First-principles data

When S at the symmetric (10-13)[1-210] tilt GB in Ru (hcp) (substituted for Ru, areal solute concentration 2.25 atoms/nm²) is calculated with LAK + Landauer transport (remark: the same calculation in r2SCAN missed its lab check on pure metals' clean boundaries; the solute changed the boundary's structure; may not be converged), the solute-induced increase in specific grain boundary resistance is 0.137 fΩ m², the areal resistance is 0.455 fΩ m², the mean probability of electron backscattering at the interface is 44.5 % and the ballistic Landauer conductance per unit area is 0.9777 ×10¹⁵ S/m².
When H_i close to the Si(111)–Si3N4 boundary (0.3 Å from interface 1 into the Si, q = +1: bonded to 1 N, q = -1: bonded to 1 Si) is calculated with TASK (remark: one site in one model; its depth differs with its charge; the same calculation in HSE06 missed its lab check), the effective correlation energy U_eff at charge state 0 is -0.03 eV.
When randomly placed Rh atoms on Ir sites in Ir (Fm-3m) (5.8 per 100 lattice sites) is calculated with PBEsol, the ρ_calc is 22.1 g/cc and the ΔV/V_0 vs. the defect-free crystal with equal site count (uncertainty ≥ 0.5 percentage points) is -0.2 %.
When a parallel-plate capacitor of wurtzite-type Al0.67Sc0.33N(0001) with both Mo(110) plates grounded (8 cation planes thick, ordered alloy with zigzag chains of the rarer cation, bcc Mo strained to fit the film, abrupt single-domain model, with Ru in place of the metal of the electrode's first plane at its top interface, polarized toward the top interface) is calculated with PBEsol on r2SCAN+rVV10 geometries (remark: not checked against measurements; an electrode reconstructed), the change of the top interface's conduction-band barrier relative to the unmodified interface is -0.09 eV.